{"compound": "Hf1 Li2 O3", "space_group": "No. 15", "system": "(110) slab", "method": "r²SCAN", "surface energy [J m-2]": 1.0}
{"compound": "La1 Mo1 O24 Y12 Zr2", "space_group": "No. 148", "method": "r²SCAN", "maximum on-site magnetic moment [μB]": 1.39, "saturation magnetic polarisation Js [T]": 0.06, "energy advantage of parallel spin alignment over the best alternative arrangement [meV per magnetic atom]": 7}
{"compound": "B3 Ru8", "space_group": "No. 194", "system": "(20-21) slab", "method": "r²SCAN", "surface energy [J m-2]": 2.9}
{"compound": "Al1 O3 Pr1", "space_group": "No. 167", "method": "r²SCAN", "remark": "4f levels left out", "calculated direct band gap [eV]": 4.54}